Computed values

| compound | method | result |
|---|---|---|
| I41/amd Mo2N(101) on P-4m2 CdZnTe2(100) [zincblende (110)] | r²SCAN+rVV10 | shortest distance across 2.61 Å; interface dipole -0.641 eV |
| Pt (111) on top of InOF (011) | r²SCAN+rVV10 | shortest distance across 2.11 Å; interface dipole 0.333 eV |
| HfC (100) on top of monoclinic HfZrO$_{4}$ (001) [ferroelectric hafnia (100)] | r²SCAN+rVV10 | shortest distance across 2.07 Å; interface dipole -0.974 eV |
| LaMg$_{3}$ (110) on top of Ca$_{2}$Ge (011) | r²SCAN+rVV10 | shortest distance across 3.10 Å; interface dipole 1.24 eV |
| Ni$_{3}$Se$_{2}$ (01$\bar{1}$2) on top of MgB$_{7}$ (010) | r²SCAN+rVV10 | shortest distance across 2.00 Å; interface dipole 0.777 eV |
| Al (110) on top of CoAsS (100), coincidence cell 4 | r²SCAN+rVV10 | shortest distance across 2.29 Å; interface dipole -0.695 eV |
| Zn (0001) on top of Na$_{2}$Se (111) | r²SCAN+rVV10 | shortest distance across 2.73 Å; interface dipole 1.62 eV |
| Pm-3m ScPt3(100) on P21/m PbTi3O7(001), fit 2 | r²SCAN+rVV10 | shortest distance across 1.98 Å; interface dipole 0.956 eV |
| Fm-3m Al(100) on Pnma SrCaSn(101), fit 3 | r²SCAN+rVV10 | shortest distance across 2.78 Å; interface dipole 1.73 eV |
| Ag (111) on top of SrMg$_{2}$As$_{2}$ (0001) | r²SCAN+rVV10 | shortest distance across 2.68 Å; interface dipole 1.21 eV |
| Pt$_{3}$Ge$_{2}$ (100) on top of CaF$_{2}$ (111) | r²SCAN+rVV10 | shortest distance across 2.37 Å; interface dipole 0.874 eV |
| Ag (111) on top of Ca$_{2}$GeO$_{4}$ (010), coincidence cell 2 | r²SCAN+rVV10 | shortest distance across 2.37 Å; interface dipole 1.48 eV |
| Ir$_{3}$Si (110) on top of AlAs (110) | r²SCAN+rVV10 | shortest distance across 2.33 Å; interface dipole 0.358 eV |
| AlB2-type YSi$_{2}$ (10$\bar{1}$0) on top of AlGaAs$_{2}$ (001) [zincblende (100)] | r²SCAN+rVV10 | shortest distance across 2.50 Å; interface dipole -0.333 eV |
| Fm-3m Ca(110) on Im-3 IrSb3(110) | r²SCAN+rVV10 | shortest distance across 2.67 Å |
| Zr (10$\bar{1}$1) on top of Ga$_{4}$GeO$_{8}$ (001) | r²SCAN+rVV10 | shortest distance across 2.17 Å; interface dipole -1.13 eV |
| NbGa$_{3}$ (001) on top of YTaO$_{4}$ (001), coincidence cell 3 | r²SCAN+rVV10 | shortest distance across 2.12 Å; interface dipole 0.139 eV |
| AuZn (110) on top of InGaP$_{2}$ (100) [zincblende (110)], coincidence cell 2 | r²SCAN+rVV10 | shortest distance across 2.33 Å; interface dipole 0.0963 eV |
| Fm-3m Pd(110) on Ibam Ba2ZnAs2(110), fit 2 | r²SCAN+rVV10 | shortest distance across 2.34 Å; interface dipole 3.15 eV |
| monoclinic MoO$_{2}$ (10$\bar{1}$) on top of Li$_{2}$S (110) | r²SCAN+rVV10 | shortest distance across 1.83 Å; interface dipole 0.346 eV |
| V$_{3}$B$_{4}$ (001) on top of RbYS$_{2}$ (10$\bar{1}$4), coincidence cell 2 | r²SCAN+rVV10 | shortest distance across 2.38 Å; interface dipole 1.34 eV |
| ZnSe (100) on top of GaAs (100), coincidence cell 2 | r²SCAN+rVV10 | shortest distance across 2.39 Å |
| Tb (10$\bar{1}$0) on top of BaZrO$_{3}$ (100) | r²SCAN+rVV10 | shortest distance across 2.35 Å; interface dipole 1.36 eV |
| Mo$_{2}$C (101) on top of LuVO$_{4}$ (100) | r²SCAN+rVV10 | shortest distance across 2.09 Å; interface dipole -0.465 eV |